{"formula": "self-trapped holes (a peroxide at charge +2) in amorphous In-Ga-Zn oxide (In:Ga:Zn = 2:1:1)", "case": "on atoms within a few Å of an O site at the top of the valence band, originally bonded to Ga at 1.84 Å, Zn at 1.87 Å, Zn at 1.89 Å", "xc": "DD-PBE0", "remark": "a learned potential made the glass; not checked against measurements, and a related check on crystals missed; a single hole may be bound too weakly; one site in one model", "defect correlation energy U_eff [eV]": -0.37}